Compound & System & Method & Remark & Result \\
\hline
p(2×1)-O/Mo(110) (0.5 ML, threefold hollow) & Si atom (in C8H21N2Si; bonded to H and 2 N, and to O of the surface) of reacted SiH2(NEt2)2 (split into C8H21N2Si (on O) and H (on Mo)), surface coverage 0.55 nm⁻² & r²SCAN+rVV10 & other products may be lower & internuclear distance of the silicon-hydrogen bond 1.47 angstrom; internuclear distance of the silicon-nitrogen bond 1.70 angstrom; length of the Si-O bond to the substrate 1.71 angstrom; perpendicular height above the outermost heavy atom of the adsorbate-free substrate 1.9 angstrom \\
bare Si(111) reconstructed 2×2 with adatoms and rest atoms & surface Si atom (bonded to H and 3 Si; 1.3 Å below the adsorbate-free surface's top heavy atom) beside reacted acetylacetone (enol) (split into C5H7O2 (on Si) and H (on Si)), surface coverage 0.65 nm⁻² & r²SCAN+rVV10 & the real surface's full reconstruction is left out; other products may be lower & internuclear distance of the silicon-hydrogen bond 1.49 angstrom; length of the shortest silicon–silicon bond 2.36 angstrom; maximum bond distance r$_{max}$(Si–Si) 2.41 angstrom \\
bare, unpassivated (10-10) AlN & Si atom (bonded to H and 3 Cl, and to N of the surface) of intact adsorbed SiHCl3, surface coverage 1.08 nm⁻² & r²SCAN+rVV10 & partly dissociated, with a bond stretched by over 18%; at best metastable, as a reacted form is lower & internuclear distance of the silicon-hydrogen bond 1.70 angstrom; smallest bonded Si–Cl distance 2.04 angstrom; d$_{max}$(Si–Cl) 2.51 angstrom; length of the Si-N bond to the substrate 1.72 angstrom; perpendicular height above the outermost heavy atom of the adsorbate-free substrate 1.8 angstrom \\
clean (0001) surface of β-Si$_{3}$N$_{4}$ & surface Si atom (bonded to H and 3 N; 0.2 Å below the adsorbate-free surface's top heavy atom) beside reacted SiH2(NHtBu)2 (split into C8H19N2Si (on N and Si), H (on Si) and 2 × H (on N)), surface coverage 0.67 nm⁻² & r²SCAN+rVV10 & the surface is metastable, as it has a lower form; other products may be lower & internuclear distance of the silicon-hydrogen bond 1.46 angstrom; smallest bonded Si–N distance 1.69 angstrom; d$_{max}$(Si–N) 1.77 angstrom \\